Zr₃TiO₆Se₂ (space group Pm, No. 6), external pressure of 12 GPa by r2SCAN → longest distance from Ti to its first shell of neighbours 2.076 Å, change in volume -9.926 %
Pb₂TiHfO₆ (space group Pmm2, No. 25) by LDA → longest distance from Ti to its first shell of neighbours 2.015 Å